Computed values

## AcCoIO6 (space group #149)
r²SCAN results
CBM effective mass: 1.70 m₀

## AgZn14Ga (space group #38)
r²SCAN results
CIE 1976 lightness: 92
a* value: -1
b* (CIELAB color): -2
chroma C*: 2

## Bi12NbO20 (space group I23)
r²SCAN results
average Bader volume per Bi atom: 20.5 Å3
average Bader volume per Nb atom: 10.9 Å3
average Bader volume per O atom: 14.6 Å3

## C6H7NS (space group #2)
r2SCAN+rVV10 shifted to the HSE06 gap results
589 nm refractive index along an indicatrix axis inclined at 30° to b: 1.75
refractive index at 589 nm for light polarized at 24° to a: 2.06
principal index of refraction at λ = 589 nm with vibration direction 35° from c: 2.27

## Mg3ZrCd4 (space group P4/mmm)
r²SCAN results
optical absorption per unit volume of a small spherical particle in water between 400 and 700 nm: 13 μm²/μm³
optical absorption per unit volume of a small spherical particle in water between 700 and 1350 nm: 4.1 μm²/μm³

## C16H18O8Zn (space group C2)
r2SCAN+rVV10 results
average partial charge on zinc by Bader partitioning: 1.41 e
average partial charge on hydrogen by Bader partitioning: 0.20 e
average partial charge on carbon by Bader partitioning: 0.31 e
average partial charge on oxygen by Bader partitioning: -1.24 e

## EuAuIn2 (space group #63)
r²SCAN results
unscreened Drude plasma energy: 3.60 eV
lowest principal unscreened plasma frequency: 3.21 eV
lowest plasmon energy ħω_pl: 11.65 eV
total solar absorptance of an opaque surface: 41 %
visible transmittance T_vis at a film thickness of 10 nm: 20 %
spectral extent of optical hyperbolicity: 0.00 eV

## YScCr2B8 (space group #26)
r²SCAN results
B 2p electron count per atom (filled states): 2.5
DOS-weighted average of E − E_F over occupied B 2p states: -4.55 eV

## RbKZrBr6 (space group P-31c)
r2SCAN+rVV10 results
EFG tensor eigenvalue V_zz for Rb: 1.59 ×10²¹ V/m²
electric field gradient asymmetry η at the rubidium nucleus: 0.00
absolute value of eQV_zz/h at the rubidium nucleus: 5.13 MHz
maximum rubidium nuclear quadrupole resonance (NQR) frequency: 2.56 MHz
EFG tensor eigenvalue V_zz for K: 0.85 ×10²¹ V/m²
electric field gradient asymmetry η at the potassium nucleus: 0.00

## titanium diarsenide (TiAs2) (space group #58)
r²SCAN results
remark: metallic, and in good metals electrons carry most of the heat
electronic part of the thermal conductivity at 300 K derived from the electrical resistivity via the W–F law: 8.6 W/(m·K)
ratio of bulk modulus to shear modulus: 1.50
speed of sound (longitudinal): 5.79 km/s
shear wave velocity: 3.44 km/s
Debye velocity: 3.81 km/s
Debye temperature T_D: 440 K
amorphous limit of the lattice thermal conductivity: 1.1 W/(m·K)

## BiBr2F (space group #71)
r2SCAN+rVV10 shifted to the HSE06 gap results
RI (long-wavelength limit): 2.16
electronic part of the relative permittivity (ε_el): 4.68
real part of the complex refractive index at 589 nm: 2.28
optical anisotropy Δn in the long-wavelength limit: 0.555
Δn(589 nm): 0.666
Abbe no.: 13

## Ca3CuAl3Si2 (space group P-62m)
r²SCAN results
absolute value of eQV_zz/h at the copper nucleus: 8.99 MHz
maximum copper nuclear quadrupole resonance (NQR) frequency: 4.50 MHz
EFG tensor eigenvalue V_zz for Al: -1.10 ×10²¹ V/m²
electric field gradient asymmetry η at the aluminum nucleus: 0.11
absolute value of eQV_zz/h at the aluminum nucleus: 3.91 MHz
maximum aluminum nuclear quadrupole resonance (NQR) frequency: 1.17 MHz

## La4AuGaN (space group #63)
r²SCAN results
formation enthalpy: -0.87 eV per atom

## C6H6AgLiN4 (space group #14)
r2SCAN+rVV10 results
electron mass 7° off the c-axis: 0.64 m₀
electron eff. mass (7° off the (100) normal): 2.5 m₀
electron effective mass along b: 40 m₀

## CsAgBeCl4 (space group #11)
r2SCAN+rVV10 results
ΔE(VB1–VB2): 0.00 eV

## LaNiZn2Ga (space group #123)
r²SCAN results
product of resistivity and electron mean free path along the least favourable axis: 33.4 ×10⁻¹⁶ Ω m²

## TaNbB4 (space group #71)
r²SCAN results
density of states at the Fermi energy including spin-orbit interaction: 0.33 per eV per atom
spin-orbit-corrected cohesive energy E_coh: 7.16 eV per atom

## Rb2NiPt2S4 (space group #69)
r2SCAN+rVV10 results
cell volume per atom: 23.7 Å3/atom

## Rb2MgSn (space group #63)
r2SCAN shifted to the HSE06 gap results
calculated onset energy in excess of the band gap E_g: 0.41 eV
direct optical absorption onset E_onset at 10 μm⁻¹: 1.49 eV
absorption coefficient at 589 nm from direct transitions: 63 per μm
ideal solar cell efficiency for a 0.5 μm thick absorber with direct absorption only: 9.1 %

## MnFeSi2 (space group #225)
r²SCAN results
incompressibility: 262 GPa

## Sc5Zr (space group #8)
r²SCAN results
product of resistivity and electron mean free path along the least favourable axis: 31.4 ×10⁻¹⁶ Ω m²
current spin polarization: 40 %

## C16H28Cu4I4N4O2S2 (space group #2)
r2SCAN+rVV10 results
shear modulus of elasticity: 6.2 GPa
Young's modulus: 16.2 GPa
Poisson coefficient: 0.30
volumetric mass density: 2.64 g/cc
bulk modulus (K): 13.4 GPa
universal anisotropic index: 1.6

## AcRuAsH (space group #129)
r²SCAN results
interband imaginary permittivity ε″ at 3 eV: 9.2
interband imaginary permittivity ε″ at 5 eV: 7.0

## TlIn2Ga3I6 (space group C2/m)
r2SCAN+rVV10 results
calculated bandgap: 1.37 eV